Calculated properties

1. ZrNbGaC [P-6m2]: PBEsol formation energy -0.72 eV/atom
2. orthorhombic TaTi2Mo9 [Immm, orthorhombic]: BEEF-vdW formation energy -0.13 eV/atom
3. cubic MgZrCu4 [F-43m, cubic]: HSE06 formation energy -0.12 eV/atom
4. CsKTe [P4/nmm]: PBEsol formation energy -1.02 eV/atom
5. Zr2MoPd [P4/mmm]: RPA@r2SCAN formation energy -0.41 eV/atom
6. trigonal MgCdZn4Te6 [P3m1, trigonal]: optB88-vdW (remark: doubtful: it includes the strain energy of another functional's geometry) formation energy -0.51 eV/atom
7. rhombohedral ZrSn2Te6 [R-3, rhombohedral]: r2SCAN (remark: doubtful: it includes the strain energy of another functional's geometry) formation energy -0.38 eV/atom
8. hexagonal Nb4AlC2As [P-6m2, hexagonal]: HSE06 (remark: doubtful: it includes the strain energy of another functional's geometry) formation energy -0.73 eV/atom
9. tetragonal Y4Ru3Pd [P4/mmm, tetragonal]: PET-OMat-S (machine-learned potential) formation energy -0.45 eV/atom
10. orthorhombic Ti3VW2Rh3Ga3 [Imm2, orthorhombic]: r2SCAN (remark: not the ground state) formation energy -0.38 eV/atom
11. In3BSbAs3 [Amm2]: PBEsol formation energy 0.06 eV/atom
12. trigonal InGeS3 [P-31m, trigonal]: LDA (remark: doubtful: it includes the strain energy of another functional's geometry) formation energy -0.52 eV/atom
13. hexagonal MoB4 (molybdenum tetraboride) [P63/mmc, hexagonal]: HSE06 (remark: doubtful: it includes the strain energy of another functional's geometry) formation energy -0.27 eV/atom
14. monoclinic MgAl2Se3S [Cm, monoclinic]: r2SCAN+D3(BJ)-ATM formation energy -1.21 eV/atom
15. rhombohedral InGa2AlSb4 [R3m, rhombohedral]: LDA formation energy -0.14 eV/atom
16. orthorhombic VTi3C2Si2 [Pmm2, orthorhombic]: HSE06 formation energy -0.35 eV/atom